{"formula": "Na2LiPS4", "sg": "P-42m", "xc": "the Bethe-Salpeter equation (on r²SCAN's bands)", "lowest singlet exciton binding energy from the Bethe–Salpeter equation [eV]": 2.270, "E(first bright exciton) − E(S1) [meV]": 1056, "offset above S1 of the lowest singlet exciton that is not optically dark [meV]": 1054, "total oscillator strength of the lowest bright exciton [per nm³]": 0.28, "oscillator strength of the first bright exciton along its strongest polarization direction [per nm³]": 0.4, "energy of the lowest singlet exciton relative to the lowest triplet [meV]": 426.2}